DFT results

| Formula | Symmetry | System | Functional | Calculated band gap [eV] | experimental value |
|---|---|---|---|---|---|
| trigonal C4NbSiTi2 | P3m1 | - | r²SCAN+D3(BJ) | 0.00 | - |
| Ta3VWCr | Imm2 | - | HSE06 | 0.00 | - |
| In2AlNSb2 | P3m1 | at 6 GPa | HSE12s | 0.00 | - |
| tetragonal AlHg2LiSe4 | I-4 | +3% biaxial strain in the (110) plane, other dimensions held | rSCAN | 1.15 | - |
| monoclinic AgBi2CuS2Te2 | C2 | - | r²SCAN+D4 | 0.33 | - |
| orthorhombic BaO10Si2Sr5 | Fmm2 | -2.4% biaxial strain in the (001) plane | GW (G0W0 from r²SCAN) | 5.70 | - |
| monoclinic CdMg3SSeTe2 | Cm | - | HSE06 | 2.38 | - |
| rock-salt ZrN | Fm-3m | +2.4% uniaxial strain along [001] | HSE06 | 0.00 | unstrained ZrN (NaCl type, Fm-3m): band gap 0 eV (a metal, no gap) |